TaNbP2 (Imm2), Imm2 order with 17% unlike pairs | LAK (remark: doubtful: it includes the strain energy of another functional's geometry) | E − E(Imm2 order, 33% unlike pairs): 0.391 meV/atom